Calculated properties

Within scalar-relativistic r2SCAN, a single gas-phase pair of neutral Ge and Rb atoms (lowest electronic state found, positive when Rb carries the partial positive charge) is found to have a dipole moment (0.3 Å apart) of 2.87 D, a dipole moment (0.35 Å apart) of 3.00 D, a dipole moment (0.4 Å apart) of -0.31 D, a dipole moment (0.45 Å apart) of 2.11 D, a dipole moment (0.5 Å apart) of 2.21 D and a dipole moment (0.6 Å apart) of 3.54 D.
gaseous Ti(N(CH3)2)4 was studied in PBE0-D3(BJ), where its dipole moment equals 0.01 D, its HOMO energy equals -5.79 eV, its calculated HOMO-LUMO gap equals 5.35 eV, its zero-point energy equals 855.4 kJ/mol and its standard entropy at 298 K equals 607 J/(mol K).
an isolated pair of neutral Ba and Pt atoms (lowest electronic state found, positive if the Pt end is positive) was studied in scalar-relativistic r2SCAN, where its dipole moment (1.5 Å apart) equals -6.31 D, its dipole moment (1.6 Å apart) equals -6.38 D, its dipole moment (1.8 Å apart) equals -6.48 D, its dipole moment (2 Å apart) equals -6.78 D and its dipole moment (2.2 Å apart) equals -7.37 D.
Within scalar-relativistic r2SCAN, an isolated pair of neutral Mg and Sr atoms (lowest electronic state found, positive if the Sr end is positive) is found to have a dipole moment (0.2 Å apart) of 2.20 D, a dipole moment (0.25 Å apart) of 2.55 D, a dipole moment (0.3 Å apart) of 2.98 D, a dipole moment (0.35 Å apart) of 3.35 D, a dipole moment (0.4 Å apart) of 3.58 D and a dipole moment (0.45 Å apart) of 3.48 D.
Within PBE0-D3(BJ), gaseous Ag(EtCp) is found to have a dipole moment of 3.46 D, a HOMO energy of -5.57 eV, a calculated HOMO-LUMO gap of 3.09 eV, a zero-point energy of 363.2 kJ/mol, a standard entropy at 298 K of 397 J/(mol K) and a harmonic wavenumber of the strongest infrared band of 3122 cm-1.
Within PBE0-D3(BJ), gaseous Fe(CO)4(PF3) is found to have a dipole moment of 0.07 D, a HOMO energy of -7.33 eV, a calculated HOMO-LUMO gap of 6.13 eV, a zero-point energy of 121.1 kJ/mol, a standard entropy at 298 K of 497 J/(mol K) and a harmonic wavenumber of the strongest infrared band of 2130 cm-1.
gaseous LaCp3 (name: tris(cyclopentadienyl)lanthanum) was studied in ωB97M-V without VV10//ωB97X-D3(BJ), where its dipole moment equals 0.00 D.
gaseous BMeCl2 was studied in PBE0-D3(BJ), where its dipole moment equals 1.44 D, its HOMO energy equals -8.96 eV, its calculated HOMO-LUMO gap equals 7.67 eV, its zero-point energy equals 112.8 kJ/mol, its standard entropy at 298 K equals 309 J/(mol K) and its harmonic wavenumber of the strongest infrared band equals 1038 cm-1.
gaseous TaF4(NEt2) was studied in PBE0-D3(BJ), where its dipole moment equals 4.49 D, its HOMO energy equals -7.84 eV, its calculated HOMO-LUMO gap equals 6.08 eV, its zero-point energy equals 388.7 kJ/mol, its standard entropy at 298 K equals 487 J/(mol K) and its harmonic wavenumber of the strongest infrared band equals 632 cm-1.
Within ωB97M-V without VV10//ωB97X-D3(BJ), gaseous SiMe2(OH)2 (name: dihydroxydimethylsilane) is found to have a dipole moment of 0.28 D.
a single gas-phase pair of neutral F and Sc atoms (lowest electronic state found, positive when Sc carries the partial positive charge) was studied in scalar-relativistic r2SCAN, where its dipole moment (0.125 Å apart) equals 4.95 D, its dipole moment (0.15 Å apart) equals 4.71 D, its dipole moment (0.2 Å apart) equals 4.28 D, its dipole moment (0.25 Å apart) equals 3.36 D, its dipole moment (0.3 Å apart) equals 1.44 D and its dipole moment (0.35 Å apart) equals -0.68 D.
a single gas-phase pair of neutral N and Sb atoms (lowest electronic state found, positive when Sb carries the partial positive charge) was studied in scalar-relativistic r2SCAN, where its dipole moment (1.6 Å apart) equals 3.37 D and its dipole moment (1.8 Å apart) equals 3.61 D.
a single gas-phase pair of neutral Sc and Hg atoms (lowest electronic state found, positive when Hg carries the partial positive charge) was studied in scalar-relativistic r2SCAN, where its dipole moment (2.2 Å apart) equals -1.56 D, its dipole moment (2.4 Å apart) equals -1.52 D, its dipole moment (2.6 Å apart) equals -1.55 D and its dipole moment (2.8 Å apart) equals 0.24 D.
gaseous CdI2 was studied in PBE0-D3(BJ), where its dipole moment equals 0.00 D, its HOMO energy equals -7.73 eV, its calculated HOMO-LUMO gap equals 5.46 eV, its zero-point energy equals 3.1 kJ/mol, its standard entropy at 298 K equals 316 J/(mol K) and its harmonic wavenumber of the strongest infrared band equals 266 cm-1.
gaseous CuCp(NH3) was studied in PBE0-D3(BJ), where its dipole moment equals 6.33 D, its HOMO energy equals -5.00 eV, its calculated HOMO-LUMO gap equals 4.02 eV, its zero-point energy equals 317.7 kJ/mol, its standard entropy at 298 K equals 395 J/(mol K) and its harmonic wavenumber of the strongest infrared band equals 775 cm-1.
Within ωB97M-V without VV10//ωB97X-D3(BJ), gaseous AlH(OH) (name: hydrido(hydroxo)aluminium) is found to have a dipole moment of 1.62 D.
gaseous SiCp(OMe)3 was studied in PBE0-D3(BJ), where its dipole moment equals 1.33 D, its HOMO energy equals -6.34 eV, its calculated HOMO-LUMO gap equals 5.96 eV, its zero-point energy equals 558.6 kJ/mol, its standard entropy at 298 K equals 514 J/(mol K) and its harmonic wavenumber of the strongest infrared band equals 1159 cm-1.
Within PBE0-D3(BJ), gaseous ReI(CO)5 is found to have a dipole moment of 2.66 D, a HOMO energy of -6.86 eV, a calculated HOMO-LUMO gap of 4.36 eV, a zero-point energy of 114.7 kJ/mol, a standard entropy at 298 K of 490 J/(mol K) and a harmonic wavenumber of the strongest infrared band of 2139 cm-1.
Within scalar-relativistic r2SCAN, an isolated pair of neutral Al and Rh atoms (lowest electronic state found, positive if the Rh end is positive) is found to have a dipole moment (1.1 Å apart) of 3.91 D, a dipole moment (1.2 Å apart) of 2.24 D, a dipole moment (1.3 Å apart) of 1.16 D, a dipole moment (1.4 Å apart) of 0.47 D, a dipole moment (1.5 Å apart) of 0.13 D and a dipole moment (1.6 Å apart) of 0.04 D.
an isolated pair of neutral Ne and Xe atoms (lowest electronic state found, positive if the Xe end is positive) was studied in scalar-relativistic r2SCAN, where its dipole moment (1.8 Å apart) equals -2.26 D, its dipole moment (2 Å apart) equals -1.56 D, its dipole moment (2.2 Å apart) equals -1.01 D, its dipole moment (2.4 Å apart) equals -0.64 D, its dipole moment (2.6 Å apart) equals -0.40 D and its dipole moment (2.8 Å apart) equals -0.24 D.
a single gas-phase pair of neutral Fe and Pd atoms (lowest electronic state found, positive when Pd carries the partial positive charge) was studied in scalar-relativistic r2SCAN, where its dipole moment (1.3 Å apart) equals -0.05 D, its dipole moment (1.4 Å apart) equals -0.46 D, its dipole moment (1.5 Å apart) equals -0.56 D, its dipole moment (1.6 Å apart) equals -0.40 D, its dipole moment (1.8 Å apart) equals -0.28 D and its dipole moment (2 Å apart) equals -0.32 D.
gaseous [AlH2(NH2)]2 was studied in PBE0-D3(BJ), where its dipole moment equals 0.00 D, its HOMO energy equals -7.96 eV, its calculated HOMO-LUMO gap equals 7.35 eV, its zero-point energy equals 220.3 kJ/mol, its standard entropy at 298 K equals 317 J/(mol K) and its harmonic wavenumber of the strongest infrared band equals 1891 cm-1.
Within scalar-relativistic r2SCAN, a single gas-phase pair of neutral Sb and Cs atoms (lowest electronic state found, positive when Cs carries the partial positive charge) is found to have a dipole moment (1.4 Å apart) of 4.81 D, a dipole moment (1.5 Å apart) of 5.01 D, a dipole moment (1.6 Å apart) of 5.19 D, a dipole moment (1.8 Å apart) of 5.54 D, a dipole moment (2 Å apart) of 5.95 D and a dipole moment (2.2 Å apart) of 6.41 D.
gaseous HfCl4(OMe2) was studied in PBE0-D3(BJ), where its dipole moment equals 5.66 D, its HOMO energy equals -8.78 eV, its calculated HOMO-LUMO gap equals 7.03 eV, its zero-point energy equals 229.3 kJ/mol, its standard entropy at 298 K equals 484 J/(mol K) and its harmonic wavenumber of the strongest infrared band equals 371 cm-1.